Simulation summary

Task: estimate the HSE06 result for a germanium vacancy close to the interface between SiO2 and Si0.75Ge0.25(110) strained to the Si lattice constant (4.8 angstroms inside the Si0.75Ge0.25 from interface 1, at a site with 1 Ge and 3 Si bonds) (remark: one site in one model; the defect moves or rebonds away from this site; its rebonding leaves an atom further out short of a bond).
Answer: net spin moment (charge state -3) 1 μB, shortest distance across the vacancy, Si-Ge (charge state -3) 2.38 Å and largest Hirshfeld spin of one atom, on Si (charge state -3) 0.19 μB

Task: estimate the rev-vdW-DF2 on r2SCAN+rVV10 geometries result for one N atom on free-standing monolayer h-BN with a divacancy (activated complex for permeation) (remark: bonds of the sheet break open; the top is no saddle, but the path's highest minimum; changing places with one of the sheet's atoms may be far easier).
Answer: net spin moment 1 μB, size of the largest atomic moment that opposes the main one (in its PAW sphere) 0.38 μB and size of the largest atomic moment (in its PAW sphere) 0.52 μB

Task: estimate the HSE06 result for interstitial O near the interface of SiO2 on Si0.5Ge0.5(001) strained to Si (depth 0.8 Å in Si0.5Ge0.5 (interface 2), 2-fold Si coordination for q = 0, 2-fold for q = -2) (remark: one site in one model; the defect moves or rebonds away from this site; its depth differs with its charge).
Answer: net spin moment (charge state -2) 0.00 μB, length of the O atom's shortest bond, to Si (charge state -2) 1.619 Å and intrinsic atomic orbital (IAO) charge of the O atom (charge state -2) -0.90 e

Q: What does HSE06 give for interstitial O near the interface of SiO2 on Si3N4 (0.5 Å into the amorphous SiO2 from interface 2, bonded to 2 Si at charge +2, bonded to 2 Si at charge -2) (remark: one site in one model; its depth differs with its charge)?
A: The net spin moment (charge state -2) is 0.00 μB, the length of the O atom's shortest bond, to Si (charge state -2) is 1.597 Å and the intrinsic atomic orbital (IAO) charge of the O atom (charge state -2) is -0.93 e.

Q: What does HSE06 give for interstitial H near the interface of HfO2 on In-terminated InAs(001) (1.3 Å into the InAs from interface 1, the upper cation-terminated (001) face of InAs against HfO2, bonded to 1 O at charge +1, bonded to 1 O at charge -1) (remark: one site in one model; the H stays a proton, with its electrons on the stack's own atoms; its depth differs with its charge)?
A: The net spin moment (charge state -1) is 0.00 μB, the length of the H atom's shortest bond, to O (charge state -1) is 0.982 Å and the intrinsic atomic orbital (IAO) charge of the H atom (charge state -1) is 0.38 e.

Task: estimate the HSE06 result for an N vacancy with added 2 H near the interface of Si2N2O on Si(001) (0.2 Å into the Si from interface 1) (remark: one site in one model).
Answer: net spin moment (charge state 0) 1 μB and largest Hirshfeld spin of one atom, on Si (charge state 0) 0.44 μB

Q: What does HSE06 give for a C vacancy near the interface of SiO2 on 4H-SiC(11-20) (2.3 Å into the 4H-SiC from interface 1, at a site bonded to 4 Si) (remark: one site in one model; the carrier is trapped on other atoms nearby; involves a charge that breaks a bond of the interface's own)?
A: The net spin moment (charge state 0) is 0.00 μB and the shortest distance across the vacancy, Si-Si (charge state 0) is 2.99 Å.

Task: estimate the HSE06 result for interstitial H near the interface of amorphous HfO2 on amorphous SiO2 (0.8 Å into the amorphous HfO2 from interface 1, bonded to 1 O at charge +1, bonded to 2 Hf at charge -1) (remark: one site in one model; the H stays a proton, with its electrons on the stack's own atoms).
Answer: net spin moment (charge state 0) 1 μB, length of the H atom's shortest bond, to O (charge state 0) 0.995 Å, intrinsic atomic orbital (IAO) charge of the H atom (charge state 0) 0.38 e and largest Hirshfeld spin of one atom, on Hf (charge state 0) 0.45 μB

Q: What does HSE06 give for Si_3≡Si• with added SH near the interface of HfSiO4 on Si(001) (distance from interface 2 0.6 Å, within Si, underside (001) face adjoining HfSiO4) (remark: one site in one model; its depth differs with its charge)?
A: The net spin moment (charge state 0) is 0.00 μB.

Q: What does HSE06 give for an In vacancy near the interface of Al2O3 on In-terminated InP(001) (3.5 Å into the InP from interface 1, the upper cation-terminated (001) face of InP against Al2O3, at a site bonded to 4 P) (remark: one site in one model)?
A: The net spin moment (charge state -1) is 0.00 μB and the shortest distance across the vacancy, P-P (charge state -1) is 2.23 Å.

Q: What does HSE06 give for an O vacancy near the interface of monoclinic ZrO2(001) on amorphous SiO2 (m-ZrO2, 1.8 Å from interface 2, 3×Zr coordination) (remark: one site in one model)?
A: The net spin moment (charge state +1) is 1 μB, the shortest distance across the vacancy, Zr-Zr (charge state +1) is 3.63 Å and the largest Hirshfeld spin of one atom, on Zr (charge state +1) is 0.31 μB.

Q: What does HSE06 give for interstitial H atom in the vicinity of the a-HfO2/a-In2O3 interface (0.6 Å from interface 1 in a-In2O3, bonded to 1 O for q = +1 and to 2 Hf + 1 In for q = -1) (remark: one site in one model)?
A: The net spin moment (charge state -1) is 0.00 μB, the length of the H atom's shortest bond, to In (charge state -1) is 1.918 Å and the intrinsic atomic orbital (IAO) charge of the H atom (charge state -1) is -0.24 e.

Task: estimate the HSE06 result for near-interface O vacancy in HfO2/Ge(001) (1.1 Å into the amorphous HfO2 from interface 2, the lower (001) face of Ge against HfO2, at a site bonded to 1 Ge + 1 Hf) (remark: one site in one model).
Answer: net spin moment (charge state -1) 1 μB, shortest distance across the vacancy, Ge-Hf (charge state -1) 3.26 Å and largest Hirshfeld spin of one atom, on Ge (charge state -1) 0.47 μB

Task: estimate the HSE06 result for a missing indium atom near the interface of In0.5Ga0.5As coherently grown on InP(001) (interface 1, 8.1 Å into In0.5Ga0.5As, 4×As coordination) (remark: one site in one model; the defect moves or rebonds away from this site).
Answer: net spin moment (charge state +2) 1 μB, shortest distance across the vacancy, As-As (charge state +2) 2.48 Å and largest Hirshfeld spin of one atom, on In (charge state +2) 0.34 μB

Q: What does HSE06 give for an N dangling bond (backed by two Si) near the interface of Si3N4 on GaN(1-100) (1.5 Å into the amorphous Si3N4 from interface 1) (remark: one site in one model)?
A: The net spin moment (charge state 0) is 1 μB, the length of the N atom's shortest bond, to Si (charge state 0) is 1.689 Å, the intrinsic atomic orbital (IAO) charge of the N atom (charge state 0) is -0.84 e and the largest Hirshfeld spin of one atom, on N (charge state 0) is 0.59 μB.

Task: estimate the HSE06 result for an As dangling bond (backed by one Al, one Ga and one In) with added Br near the interface of Al2O3 on As-terminated In0.5Ga0.5As(001) (0.8 Å into the In0.5Ga0.5As from interface 2, the lower As-terminated (001) face of In0.5Ga0.5As against Al2O3) (remark: one site in one model; the passivant doesn't stay bonded at the defect; the defect moves or rebonds away from this site).
Answer: net spin moment (charge state -1) 1 μB, length of the Br atom's shortest bond, to Al (charge state -1) 2.453 Å, intrinsic atomic orbital (IAO) charge of the Br atom (charge state -1) -0.16 e and largest Hirshfeld spin of one atom, on As (charge state -1) 0.19 μB

Q: What does HSE06 give for N on O's site near the interface of Al2O3 on Al0.25Ga0.75N(0001) (1.7 Å into the amorphous Al2O3 from interface 2, the N face, (000-1), of Al0.25Ga0.75N against Al2O3, at a site bonded to 3 Al) (remark: one site in one model)?
A: The net spin moment (charge state +2) is 1 μB, the length of the N atom's shortest bond, to O (charge state +2) is 1.347 Å, the intrinsic atomic orbital (IAO) charge of the N atom (charge state +2) is -0.34 e and the largest Hirshfeld spin of one atom, on N (charge state +2) is 0.61 μB.

Q: What does HSE06 give for an extra hydrogen atom in an interstitial position near the Al2O3/SiC(0001) boundary (4H polytype) (depth 3.8 Å in the amorphous Al2O3 from interface 2 with the C-face (000-1) 4H-SiC, bonds to 2 O when charged +1, to 1 O when charged -1) (remark: one site in one model)?
A: The net spin moment (charge state +1) is 0.00 μB, the length of the H atom's shortest bond, to O (charge state +1) is 1.062 Å and the intrinsic atomic orbital (IAO) charge of the H atom (charge state +1) is 0.38 e.

Task: estimate the rev-vdW-DF2 on r2SCAN+rVV10 geometries result for one Ne atom on free-standing graphene with a trivacancy (in its physisorption well).
Answer: net spin moment 1 μB

Task: estimate the HSE06+D3(BJ) result for a Se vacancy with added Cl near the interface of amorphous HfO2 on monolayer WSe2 (1.6 Å into the monolayer WSe2 from interface 1) (remark: one site in one model; its depth differs with its charge).
Answer: net spin moment (charge state -2) 1 μB, length of the Cl atom's shortest bond, to Hf (charge state -2) 2.388 Å, intrinsic atomic orbital (IAO) charge of the Cl atom (charge state -2) -0.42 e and largest Hirshfeld spin of one atom, on W (charge state -2) 0.63 μB

Task: estimate the HSE06 result for a near-interface N vacancy with incorporated H in the Si3N4/Si(001) stack (0.3 Å into the a-Si3N4 from interface 1) (remark: one site in one model; the defect moves or rebonds away from this site).
Answer: net spin moment (charge state +1) 1 μB, length of the H atom's shortest bond, to Si (charge state +1) 1.462 Å, intrinsic atomic orbital (IAO) charge of the H atom (charge state +1) -0.12 e and largest Hirshfeld spin of one atom, on Si (charge state +1) 0.44 μB

Task: estimate the HSE06 result for N substituting for O near the a-HfO2/a-In3GaZn2O8 interface (mixed Ga/Hf/Zn coordination (1/1/1), 0.5 Å inside a-In3GaZn2O8 from interface 1) (remark: one site in one model).
Answer: net spin moment (charge state +1) 0.00 μB, length of the N atom's shortest bond, to O (charge state +1) 1.474 Å and intrinsic atomic orbital (IAO) charge of the N atom (charge state +1) -0.71 e

Task: estimate the r²SCAN result for an interstitial La atom in a-SiOₓ (x = 1.75) (defect charge +1, ensemble average over cells) (remark: the glass is a bond-switching model).
Answer: net spin moment (at the start of migration) 0.0 μB, distance from La to its nearest atom (at the start of migration) 2.13 Å and strain energy of the glass (at the start of migration) 8.68 eV

Q: What does RPBE-D3(0) on r2SCAN+rVV10 geometries give for one hydrogen atom on free-standing monolayer hexagonal BN with a 21.8° tilt boundary made of pentagons and heptagons, with B–B bonds (relaxed defect has out-of-plane asymmetry, one face labeled upper, at the transition state for passing through it)?
A: The net spin moment is 1 μB.